According to r2SCAN meta-GGA, MgAgAs-type SnAuLu has an Au Bader charge of -1.61 e.
At the r2SCAN meta-GGA level, orthorhombic AuAgCs2 [Cmcm, #63] shows an Au Bader charge of -0.96 e.
According to r2SCAN meta-GGA, orthorhombic TlAuBa2 [Cmcm, #63] has an Au Bader charge of -1.05 e.
According to r2SCAN meta-GGA, Ca2AuBi [P21/m] has an Au Bader charge of -1.32 e.
At the r2SCAN meta-GGA level, orthorhombic AuBa2Ge3 [Fmmm, #69] shows an Au Bader charge of -0.90 e.